According to r2SCAN+rVV10, AmBr<sub>2</sub> in No. 62 has a number of electrons in occupied 6d states per Am atom of 1.3, a number of electrons in occupied 5f states per Am atom of 7.0, a mean energy of the filled americium 5f states measured from the valence band edge of -0.26 eV, a number of electrons in occupied 4p states per Br atom of 5.3 and a mean energy of the filled bromine 4p states measured from the valence band edge of -4.74 eV.

According to r2SCAN+rVV10, Fr2SnCl4 in I4/mmm has a number of electrons in occupied 5s states per Sn atom of 1.9, a mean energy of the filled tin 5s states measured from the valence band edge of -5.64 eV, a number of electrons in occupied 5p states per Sn atom of 1.4, a number of electrons in occupied 3p states per Cl atom of 5.6 and a mean energy of the filled chlorine 3p states measured from the valence band edge of -3.64 eV.

According to DFT (r2SCAN), SrPtAs in No. 194 has a number of electrons in occupied 5d states per Pt atom of 9.2, an occupied Pt 5d band centre relative to E<sub>F</sub> of -3.05 eV, a number of electrons in occupied 4s states per As atom of 1.7, an occupied As 4s band centre relative to E<sub>F</sub> of -11.23 eV, a number of electrons in occupied 4p states per As atom of 4.1 and an occupied As 4p band centre relative to E<sub>F</sub> of -3.12 eV.

According to DFT (r2SCAN), La<sub>4</sub>CuAl<sub>3</sub>O<sub>12</sub> in No. 229 has a number of electrons in occupied 5d states per La atom of 1.1, a mean energy of the filled lanthanum 5d states measured from the valence band edge of -2.70 eV, a number of electrons in occupied 4f states per La atom of 0.2, a mean energy of the filled lanthanum 4f states measured from the valence band edge of -1.69 eV, a number of electrons in occupied 3d states per Cu atom of 8.8 and a mean energy of the filled copper 3d states measured from the valence band edge of -3.71 eV.

At the DFT (r2SCAN) level, Ca<sub>3</sub>Y<sub>5</sub>Se<sub>8</sub> in No. 166 shows a number of electrons in occupied 4d states per Y atom of 2.2, a number of electrons in occupied 4p states per Se atom of 4.9 and an occupied Se 4p band centre relative to E<sub>F</sub> of -4.98 eV.

At the DFT (r2SCAN) level, K<sub>4</sub>Be<sub>3</sub>O<sub>5</sub> in No. 15 shows a number of electrons in occupied 3p states per K atom of 5.9, a mean energy of the filled potassium 3p states measured from the valence band edge of -12.38 eV, a number of electrons in occupied 2p states per O atom of 5.1 and a mean energy of the filled oxygen 2p states measured from the valence band edge of -1.44 eV.

According to r2SCAN+rVV10, Ag<sub>5</sub>Ge<sub>2</sub>Te<sub>7</sub> in No. 5 has a number of electrons in occupied 4d states per Ag atom of 9.8, an occupied Ag 4d band centre relative to E<sub>F</sub> of -4.08 eV, a number of electrons in occupied 4s states per Ge atom of 1.4, an occupied Ge 4s band centre relative to E<sub>F</sub> of -9.46 eV, a number of electrons in occupied 4p states per Ge atom of 2.4 and a number of electrons in occupied 5s states per Te atom of 1.8.

At the DFT (r2SCAN) level, cubic perovskite CsCaF<sub>3</sub> shows a number of electrons in occupied 5p states per Cs atom of 5.9, a mean energy of the filled cesium 5p states measured from the valence band edge of -4.29 eV, a number of electrons in occupied 2p states per F atom of 5.8 and a mean energy of the filled fluorine 2p states measured from the valence band edge of -0.58 eV.

At the DFT (r2SCAN) level, Ba<sub>2</sub>PbO<sub>3</sub> in No. 2 shows a number of electrons in occupied 5p states per Ba atom of 5.9, a mean energy of the filled barium 5p states measured from the valence band edge of -11.11 eV, a number of electrons in occupied 6s states per Pb atom of 1.6, a mean energy of the filled lead 6s states measured from the valence band edge of -6.02 eV, a number of electrons in occupied 6p states per Pb atom of 1.4 and a mean energy of the filled lead 6p states measured from the valence band edge of -1.90 eV.

According to DFT (r2SCAN), ErRh2B2C in I4/mmm has a number of electrons in occupied 2p states per C atom of 3.4 and an occupied C 2p band centre relative to E<sub>F</sub> of -4.39 eV.

According to DFT (r2SCAN), FeNi14Pd in Amm2 has a number of electrons in occupied 3d states per Fe atom of 6.6, an occupied Fe 3d band centre relative to E<sub>F</sub> of -3.67 eV, a number of electrons in occupied 3d states per Ni atom of 8.8, an occupied Ni 3d band centre relative to E<sub>F</sub> of -2.33 eV, a number of electrons in occupied 4d states per Pd atom of 9.3 and an occupied Pd 4d band centre relative to E<sub>F</sub> of -4.11 eV.

According to DFT (r2SCAN), PdPt<sub>3</sub>Cu<sub>6</sub> in No. 11 has a number of electrons in occupied 4d states per Pd atom of 9.5, an occupied Pd 4d band centre relative to E<sub>F</sub> of -2.64 eV, a number of electrons in occupied 5d states per Pt atom of 9.2, an occupied Pt 5d band centre relative to E<sub>F</sub> of -3.09 eV, a number of electrons in occupied 3d states per Cu atom of 9.8 and an occupied Cu 3d band centre relative to E<sub>F</sub> of -2.38 eV.

At the r2SCAN+rVV10 level, SiSCl in No. 2 shows a number of electrons in occupied 3p states per Si atom of 2.2, a number of electrons in occupied 3p states per S atom of 4.5, a mean energy of the filled sulfur 3p states measured from the valence band edge of -2.65 eV, a number of electrons in occupied 3p states per Cl atom of 5.4 and a mean energy of the filled chlorine 3p states measured from the valence band edge of -3.21 eV.

At the r2SCAN+rVV10 level, Na<sub>5</sub>H<sub>29</sub>I<sub>2</sub>O<sub>24</sub> in No. 2 shows a number of electrons in occupied 1s states per H atom of 0.4, a mean energy of the filled hydrogen 1s states measured from the valence band edge of -6.49 eV, a number of electrons in occupied 5p states per I atom of 1.5, a mean energy of the filled iodine 5p states measured from the valence band edge of -6.25 eV, a number of electrons in occupied 2p states per O atom of 5.0 and a mean energy of the filled oxygen 2p states measured from the valence band edge of -2.95 eV.

At the DFT (r2SCAN) level, CsMoO<sub>3</sub>(IO<sub>3</sub>) in No. 33 shows a number of electrons in occupied 2p states per O atom of 4.8 and a mean energy of the filled oxygen 2p states measured from the valence band edge of -2.16 eV.

At the DFT (r2SCAN) level, Rb3KZn2F9 in P-3m1 shows a number of electrons in occupied 4p states per Rb atom of 6.0, an occupied Rb 4p band centre relative to E<sub>F</sub> of -7.69 eV, a number of electrons in occupied 3p states per K atom of 6.0, an occupied K 3p band centre relative to E<sub>F</sub> of -9.90 eV, a number of electrons in occupied 3d states per Zn atom of 9.8 and an occupied Zn 3d band centre relative to E<sub>F</sub> of -4.07 eV.